BiRhCo (I-4m2, no. 119) by vdW-DF-cx → ρ 11.32 g/cm^3, formation energy ΔEcp relative to the most competing phases 492 meV atom⁻¹, density of states at the Fermi level 1.62 per eV per atom
SiP2N4S (Pca21, no. 29) by r2SCAN+rVV10 → ρ 2.86 g/cm^3, formation energy ΔEcp relative to the most competing phases 89 meV atom⁻¹, cohesive energy 4.86 eV per atom
ZrGa2O3 (P-31m, no. 162) by DFT (r2SCAN) → ρ 4.99 g/cm^3, formation energy ΔEcp relative to the most competing phases 240 meV atom⁻¹, cohesive energy 5.54 eV per atom, density of states at the Fermi level 0.14 per eV per atom
SnCoF7 (R-3, no. 148) by r2SCAN+U+rVV10 → ρ 4.61 g/cm^3, formation energy ΔEcp relative to the most competing phases 8 meV atom⁻¹
BaNiTiO4 (P-1) by r2SCAN+U → ρ 5.88 g/cm^3, formation energy ΔEcp relative to the most competing phases 73 meV atom⁻¹
Ca7Ni13 (Pmna) by DFT (r2SCAN) → ρ 5.51 g/cm^3, formation energy ΔEcp relative to the most competing phases 10 meV atom⁻¹, cohesive energy 3.86 eV per atom, density of states at the Fermi level 0.70 per eV per atom
HfMg4N4 (P-3, no. 147) by DFT (r2SCAN) → ρ 5.08 g/cm^3, formation energy ΔEcp relative to the most competing phases 96 meV atom⁻¹, cohesive energy 4.76 eV per atom
Bi2Tc2O7 (I-42d) by DFT (r2SCAN) → ρ 8.34 g/cm^3, cohesive energy 4.88 eV per atom
Mn4Sm2Ba2O11 (P2, no. 3) by DFT (r2SCAN) → ρ 6.78 g/cm^3, formation energy ΔEcp relative to the most competing phases 39 meV atom⁻¹, density of states at the Fermi level 0.13 per eV per atom
HfNi2O4 (Pnma, no. 62) by r2SCAN+U → ρ 8.51 g/cm^3, formation energy ΔEcp relative to the most competing phases 156 meV atom⁻¹
MoSi2O7 (C2) by DFT (r2SCAN) → ρ 2.80 g/cm^3, formation energy ΔEcp relative to the most competing phases 59 meV atom⁻¹, cohesive energy 6.07 eV per atom
ZrAsP (P4/nmm, no. 129) by r2SCAN+rVV10 → ρ 6.01 g/cm^3, cohesive energy 5.19 eV per atom, density of states at the Fermi level 0.281 per eV per atom
NiLaB (Pbca, no. 61) by DFT (r2SCAN) → ρ 6.75 g/cm^3, formation energy ΔEcp relative to the most competing phases 12 meV atom⁻¹, cohesive energy 5.34 eV per atom, density of states at the Fermi level 0.44 per eV per atom
Al2Ni3Mn (P4/mmm, no. 123) by DFT (r2SCAN) → ρ 6.60 g/cm^3, formation energy ΔEcp relative to the most competing phases 30 meV atom⁻¹, cohesive energy 4.59 eV per atom, density of states at the Fermi level 0.50 per eV per atom
PtNi2Fe4 (I41/amd, no. 141) by DFT (r2SCAN) → ρ 10.48 g/cm^3, formation energy ΔEcp relative to the most competing phases 23 meV atom⁻¹, cohesive energy 4.96 eV per atom, density of states at the Fermi level 0.62 per eV per atom
corundum-type Ta2Mg4O9 (P-3c1, no. 165) by DFT (r2SCAN) → ρ 6.20 g/cm^3, formation energy ΔEcp relative to the most competing phases -24 meV atom⁻¹, cohesive energy 6.32 eV per atom
RhAg2F6 (P42/mnm, no. 136) by DFT (r2SCAN) → ρ 5.38 g/cm^3, formation energy ΔEcp relative to the most competing phases -12 meV atom⁻¹, cohesive energy 3.37 eV per atom
ZrZn3S5 (Pnma, no. 62) by r2SCAN+rVV10 → ρ 4.08 g/cm^3, formation energy ΔEcp relative to the most competing phases 22 meV atom⁻¹, cohesive energy 4.16 eV per atom
Mn7SiO16 (Immm, no. 71) by r2SCAN+U → ρ 5.11 g/cm^3, formation energy ΔEcp relative to the most competing phases 24 meV atom⁻¹
AlCaC2 (P-31m, no. 162) by r2SCAN+rVV10 → ρ 2.89 g/cm^3, formation energy ΔEcp relative to the most competing phases 236 meV atom⁻¹, cohesive energy 5.43 eV per atom, density of states at the Fermi level 0.29 per eV per atom
VCuLi2O4 (Imma, no. 74) by r2SCAN+U → ρ 4.41 g/cm^3, formation energy ΔEcp relative to the most competing phases 137 meV atom⁻¹
CaMn4Al8 (I4/mmm) by DFT (r2SCAN) → ρ 3.81 g/cm^3, formation energy ΔEcp relative to the most competing phases 16 meV atom⁻¹, cohesive energy 3.66 eV per atom, density of states at the Fermi level 0.44 per eV per atom
Si2B2O7 (C2), no spin by DFT (r2SCAN) → ρ 3.72 g/cm^3, cohesive energy 6.28 eV per atom
Ni4GdBa3Cs23F48 (P1, no. 1) by r2SCAN+U → ρ 4.45 g/cm^3, formation energy ΔEcp relative to the most competing phases 48 meV atom⁻¹